Relaxed structures from a DFT study of self-trapped holes (a peroxide at charge +2) in amorphous In-Ga-Zn oxide (In:Ga:Zn = 2:1:2)

They can include metastable forms and reference structures, such as a clean host or a free molecule. Learned potentials proposed many of the starting structures, and made any amorphous part.

A periodic cell (Ga14In28O91Zn28, charge +2), relaxed in r2SCAN:
161
Lattice="12.6937 0 0 0 12.6937 0 0 0 12.6937" pbc="T T T"
Zn 12.279 4.409 0.082
In 10.461 9.159 0.122
O 10.063 0.362 0.151
O 6.936 8.097 0.442
Zn 6.899 10.005 0.399
O 8.799 10.59 0.397
Ga 5.746 6.571 0.544
O 3.954 6.412 0.602
O 0.39 12.657 0.581
O 2.809 1.868 1.197
In 2.784 4.719 1.178
O 2.737 9.306 1.156
In 1.172 10.806 1.22
Ga 4.667 2.057 1.343
O 5.84 11.319 1.363
In 11.584 1.248 1.453
Ga 9.144 12.029 1.545
O 4.737 3.873 1.567
In 12.304 7.353 1.67
O 12.15 9.698 1.719
In 8.166 2.881 1.822
O 11.974 5.16 1.805
O 10.127 7.9 1.779
O 1.68 6.625 2.018
In 8.282 7.126 2.042
O 7.999 0.794 2.058
O 6.44 6.144 2.183
O 10.205 2.745 2.305
In 4.158 10.669 2.472
Ga 3.019 7.725 2.71
O 4.635 8.693 2.727
O 10.643 12.231 2.695
O 5.202 1.029 2.755
O 2.286 11.454 2.899
Ga 6.562 12.368 2.872
O 2.172 3.905 3.009
Ga 10.767 4.37 2.976
In 1.984 1.815 3.089
O 8.132 11.311 3.116
O 12.691 1.575 3.178
O 9.365 5.58 3.201
O 7.273 3.704 3.402
Zn 11.444 10.477 3.388
In 5.337 4.673 3.46
In 0.904 5.373 3.675
O 7.753 8.253 3.73
O 3.911 6.37 3.818
O 12.27 7.097 3.762
Zn 10.326 7.236 4.037
In 5.813 7.648 4.048
In 9.313 0.532 4.056
O 5.261 11.487 4.121
O 2.095 8.564 4.253
O 11.926 4.187 4.486
O 10.44 9.14 4.5
In 8.582 9.954 4.62
Zn 1.94 10.672 4.669
In 4.757 0.842 4.842
O 7.297 0.849 4.79
O 2.688 1.132 4.926
Zn 11.989 2.175 4.865
O 4.99 3.038 4.869
Zn 6.962 2.756 5.039
Zn 8.284 5.336 4.958
O 6.409 5.846 5.035
Zn 0.02 8.573 4.999
O 12.673 10.607 4.986
O 10.07 2.126 5.096
O 1.329 5.715 5.714
O 9.937 6.135 5.717
In 3.031 7.291 5.713
O 9.644 11.886 5.666
O 4.988 8.294 5.97
O 7.241 10.445 6.106
In 5.099 10.497 6.237
O 3.06 10.825 6.217
O 0.002 0.959 6.266
In 11.898 5.4 6.317
O 7.953 3.803 6.359
Ga 1.755 1.458 6.494
Zn 4.234 3.77 6.48
In 11.605 11.713 6.532
O 12.01 7.605 6.556
In 7.636 12.531 6.613
Ga 9.524 2.845 6.657
O 5.418 12.663 6.653
Zn 6.025 6.702 6.782
O 3.791 5.656 6.873
O 2.255 3.195 7.039
In 9.995 7.688 7.133
O 7.847 7.645 7.169
O 10.868 3.828 7.41
Ga 2.081 5.039 7.415
O 2.112 8.165 7.486
O 5.155 2.629 7.728
O 8.586 1.612 7.751
O 9.912 9.625 7.839
Zn 2.155 10.192 7.762
In 7.81 9.603 8.048
O 2.371 0.748 8.115
Zn 4.407 0.815 8.084
O 0.323 10.824 8.054
O 0.484 5.627 8.231
Zn 0.333 7.641 8.169
In 6.933 3.461 8.292
O 6.267 5.569 8.36
O 5.86 10.52 8.447
O 8.131 11.778 8.524
O 11.022 12.371 8.565
Zn 0.657 12.569 8.789
Zn 7.937 6.496 8.87
Ga 9.486 0.567 9.041
O 9.945 6.452 8.972
Zn 2.295 2.659 9.129
Zn 11.237 10.208 9.148
Zn 2.853 7.861 9.188
O 2.893 4.719 9.299
In 10.425 4.291 9.381
O 3.212 9.851 9.533
O 8.354 4.256 9.609
O 11.966 8.329 9.635
O 0.456 3.181 9.675
O 7.162 8.33 9.716
O 5.403 0.536 9.752
Ga 6.721 11.971 9.755
In 4.825 5.369 9.853
In 5.281 9.279 9.994
O 10.385 2.111 10.099
In 1.026 5.143 10.322
O 4.38 7.377 10.281
O 5.763 3.52 10.363
O 8.324 0.348 10.612
O 0.446 0.486 10.603
Ga 10.894 7.062 10.592
O 1.673 7.182 10.612
Ga 12.157 2.075 10.698
Ga 4.937 1.964 10.848
O 3.114 2.053 10.796
O 11.543 5.275 10.906
O 10.827 10.591 11.124
Zn 0.515 8.651 11.157
Zn 2.773 10.581 11.217
O 6.196 10.85 11.242
Zn 7.361 4.224 11.335
Zn 7.659 7.514 11.372
O 9.497 7.777 11.523
Zn 9.302 11.667 11.485
O 6.437 5.908 11.624
Zn 12.246 11.776 11.649
Zn 9.227 1.795 11.738
O 0.926 10.372 11.781
Zn 3.057 7.302 11.916
In 1.993 0.961 12.182
O 1.474 4.688 12.315
O 12.005 7.704 12.33
O 3.219 11.976 12.425
Zn 5.133 12.156 12.391
O 5.482 1.396 12.524
O 12.109 2.508 12.486
O 8.395 3.267 12.555
O 3.431 9.124 12.553

A periodic cell (Ga14In28O91Zn28, charge +2), relaxed in HSE06:
161
Lattice="12.6937 0 0 0 12.6937 0 0 0 12.6937" pbc="T T T"
Zn 12.265 4.4 0.076
In 10.464 9.153 0.128
O 10.069 0.381 0.185
Zn 6.917 10.019 0.422
O 8.814 10.607 0.411
O 3.981 6.343 0.497
Ga 5.761 6.56 0.526
O 6.928 8.112 0.469
O 0.403 12.657 0.579
O 2.738 9.314 1.149
O 2.814 1.81 1.233
In 2.767 4.76 1.172
In 1.159 10.792 1.229
Ga 4.658 2.053 1.375
O 5.839 11.319 1.375
In 11.595 1.247 1.456
O 4.685 3.863 1.606
Ga 9.147 12.039 1.571
In 12.286 7.354 1.669
O 12.141 9.7 1.726
In 8.196 2.853 1.832
O 11.962 5.18 1.79
O 10.11 7.893 1.764
O 1.681 6.642 2.01
In 8.277 7.121 2.05
O 8.006 0.785 2.079
O 6.44 6.135 2.167
O 10.231 2.771 2.275
In 4.161 10.658 2.472
O 4.601 8.685 2.735
O 10.641 12.24 2.714
O 5.225 1.033 2.775
Ga 2.988 7.735 2.751
O 2.286 11.403 2.89
Ga 6.573 12.37 2.899
O 2.11 3.928 2.967
Ga 10.769 4.388 2.963
In 1.97 1.861 3.098
O 8.14 11.303 3.123
O 0 1.572 3.17
O 9.362 5.585 3.204
O 7.272 3.685 3.381
Zn 11.434 10.479 3.402
In 5.347 4.654 3.456
In 0.891 5.396 3.677
O 7.722 8.242 3.714
O 3.899 6.348 3.8
O 12.263 7.102 3.753
In 5.795 7.612 4.01
In 9.327 0.49 4.103
Zn 10.322 7.223 4.051
O 5.252 11.484 4.108
O 2.07 8.532 4.279
O 11.919 4.207 4.478
O 10.417 9.13 4.486
In 8.568 9.924 4.599
Zn 1.917 10.654 4.662
In 4.737 0.825 4.837
O 7.321 0.821 4.794
Zn 11.98 2.186 4.847
O 2.684 1.167 4.915
O 4.994 3.024 4.868
Zn 6.963 2.727 5.014
Zn 8.28 5.317 4.957
O 6.402 5.826 5.015
Zn 12.683 8.566 5.022
O 12.656 10.6 5.003
O 10.064 2.133 5.072
O 1.308 5.713 5.711
O 9.921 6.133 5.731
In 3.032 7.276 5.714
O 9.688 11.892 5.708
O 4.972 8.258 5.895
O 7.259 10.474 6.053
In 5.094 10.459 6.189
O 3.064 10.813 6.179
O 0.019 0.986 6.262
In 11.884 5.399 6.314
O 7.947 3.77 6.357
Ga 1.769 1.477 6.497
Zn 4.23 3.76 6.473
Ga 9.524 2.827 6.646
O 11.969 7.589 6.57
In 11.649 11.759 6.552
In 7.624 12.514 6.627
O 5.421 12.669 6.628
Zn 6.023 6.709 6.752
O 3.776 5.651 6.864
O 2.262 3.207 7.037
O 7.815 7.662 7.147
In 9.959 7.67 7.153
O 10.846 3.837 7.405
Ga 2.072 5.043 7.413
O 2.106 8.15 7.485
O 8.628 1.556 7.716
Zn 2.183 10.169 7.73
O 5.168 2.661 7.753
O 9.845 9.578 7.882
In 7.753 9.622 8.016
O 0.364 10.861 8.043
O 2.433 0.775 8.102
Zn 4.481 0.819 8.088
O 0.48 5.619 8.227
Zn 0.322 7.627 8.164
O 5.739 10.272 8.216
In 6.925 3.509 8.28
O 6.273 5.592 8.373
O 8.002 11.762 8.562
O 10.976 12.287 8.58
Zn 0.837 12.527 8.827
Zn 7.872 6.617 8.879
Ga 9.53 0.593 9.031
O 9.866 6.439 8.992
Zn 2.331 2.688 9.137
Zn 11.178 10.215 9.146
Zn 2.854 7.877 9.192
O 2.896 4.747 9.302
In 10.391 4.301 9.364
O 3.201 9.862 9.545
O 8.356 4.103 9.629
O 11.941 8.322 9.625
O 0.496 3.19 9.68
O 7.171 8.383 9.746
O 5.452 0.596 9.784
In 4.821 5.397 9.855
In 5.28 9.322 9.932
Ga 6.85 12.15 9.944
O 10.437 2.096 10.064
In 1.027 5.152 10.324
O 4.402 7.402 10.259
O 5.716 3.571 10.404
O 8.411 0.377 10.629
O 0.486 0.486 10.6
Ga 10.869 7.061 10.579
O 1.672 7.186 10.606
Ga 12.201 2.078 10.678
O 3.106 2.041 10.814
Ga 4.923 2.006 10.88
O 11.529 5.279 10.863
Zn 0.485 8.636 11.151
Zn 2.774 10.55 11.246
O 10.86 10.585 11.152
O 6.201 10.894 11.209
Zn 7.359 4.216 11.34
Zn 7.664 7.567 11.401
O 9.506 7.798 11.526
Zn 9.381 11.696 11.536
O 6.497 5.932 11.622
Zn 12.294 11.766 11.636
Zn 9.349 1.867 11.754
O 0.934 10.345 11.802
Zn 3.082 7.332 11.889
In 2.022 0.939 12.204
O 1.456 4.666 12.312
O 11.998 7.699 12.342
O 3.231 11.969 12.412
Zn 5.131 12.167 12.42
O 5.463 1.41 12.544
O 12.024 2.507 12.458
O 8.381 3.252 12.572
O 3.432 9.123 12.589
